{"compound": "triclinic SnBa2Te3", "space_group": "P-1", "system": "point defect P_{Te} (5-fold site), 1/18 substitution", "method": "GGA-PBEsol", "net μ_spin per cell [μ_B]": 1, "maximum local spin moment [μ_B]": 0.144}